Simulation summary

Calculations on cubic RbKW₂O₆ (Fm3̄m) with r2SCAN+rVV10 (remark: doubtful: the cell and its end members may not have kept one structure) yield an energy relative to the composition-weighted average of KWO₃ and RbWO₃ in their Pm3̄m forms of 2.525 meV/atom.